DFT results

Compound & Case & Theory & Remark & (+1/-1) charge transition level above the Ge VBM [eV] & Trap level depth E_c − E_t for the +1/-1 transition, relative to E_c of germanium [eV] & Thermodynamic charge-state transition energy (+1/-1) measured from the valence band top of amorphous GeO2 [eV] & Trap level (+1/-1) below E_C of a-GeO2 [eV] \\
\hline
interfacial Ge dangling bond (O₂Ge back-bonds) at the Ge(001)/GeO2 interface, structural model 2 & distance from interface 1 into the amorphous GeO2: 1.2 Å & HSE & one site in one model; this method missed its lab check & 0.50 & 0.17 & 3.74 & 1.44 \\